According to DFT-r2SCAN, Co8 Ir1 [No. 139] has an incompressibility of 213 GPa. According to r2SCAN+rVV10, Cs2 F4 O2 Te1 [No. 12] has a cell volume per atom of 18.6 Å³ per atom. At the DFT-r2SCAN level, ScCu3Al2 [P-3m1] shows an rms electron velocity at the Fermi level of 6.52 10⁵ m/s, an ω$_{p}$,a of 5.17 eV, an unscreened plasma frequency along b of 5.17 eV and a plasma frequency ω$_{p}$ along c of 5.80 eV. At the DFT-r2SCAN level, Mg31 P32 Pb1 Ru32 [No. 8] shows a ΔH$_{f}$ of -0.67 eV atom⁻¹. According to DFT-HSE06, GdGaO3 [Pnma] has a largest atom-resolved magnetic moment of 6.87 μB, a spontaneous magnetization of 0.00 T and a magnetic energy difference ΔE = E$_{other}$ − E$_{FM}$ (lowest-energy other order) of -1 meV per magnetic atom. At the DFT-r2SCAN level, perovskite europium manganite shows a density of 7.53 g/cm^3, a decomposition energy ΔE$_{d}$ (compound minus competing phases) of -46 meV per atom, a cohesive energy E$_{c}$ of 5.54 eV atom⁻¹ and a density of states at the Fermi energy of 1.10 per eV per atom. At the DFT-r2SCAN level, Fe3 Pd8 [No. 65] shows a density of 10.74 g/cm^3, a decomposition energy ΔE$_{d}$ (compound minus competing phases) of 7 meV per atom, a cohesive energy E$_{c}$ of 4.41 eV atom⁻¹ and a density of states at the Fermi energy of 0.50 per eV per atom. At the r2SCAN+U+rVV10 level, ilmenite-type TiSnO$_{3}$ [No. 148] shows a magnetic moment per atom of 0.00 μB per atom. According to DFT-HSE06, ErBiO3 [R3c] has a density of 8.83 g/cm^3 and a decomposition energy ΔE$_{d}$ (compound minus competing phases) of 45 meV per atom. At the DFT-r2SCAN level, Co2 Nb1 Ta3 [No. 42] shows a calculated bandgap energy of 0.00 eV. At the r2SCANh level, Hg1 Mg16 P16 Sr7 [No. 8] shows a cell volume per atom of 23.1 Å³ per atom. According to r2SCAN+rVV10, Al5 As3 Se3 [No. 8] has a magnetic moment per atom of 0.00 μB per atom. At the DFT-r2SCAN level, Os1 Re1 [No. 187] shows a cell volume per atom of 14.3 Å³ per atom. At the DFT (LDA) level, D022 NbPd$_{3}$ [No. 139] shows a density of 11.70 g/cm^3, a decomposition energy ΔE$_{d}$ (compound minus competing phases) of -54 meV per atom and a density of states at the Fermi energy of 0.46 per eV per atom. According to DFT-r2SCAN, Sn2 Te5(40$\bar{1}$) [No. 12] has an E$_{surf}$ of 0.17 J/m². According to r2SCAN+U, scaled to measurement, ZnSO$_{4}$ (zinc sulphate) [No. 62] has a r2SCAN+U-derived photon energy of Mn(II) emission of 1.81 eV.